With r²SCAN, quasi-harmonic to first order, we obtain for monoclinic ordered TiSn₀.₂₅Si₀.₇₅ [P2₁/m] a mean linear thermal expansion at 300 K by r2SCAN of 9.2 10⁻⁶/K, a mean linear thermal expansion from 300 to 1000 K by r2SCAN of 10.23 10⁻⁶/K, a mean Grüneisen parameter at 300 K by r2SCAN of 1.60 and a thermal pressure coefficient at 300 K by r2SCAN of 3.61 MPa/K. Calculations on the monoclinic Ho₅SiS₅ (11-1) surface [Cm] with DFT-r2SCAN yield a surface energy of 0.9 J/m2.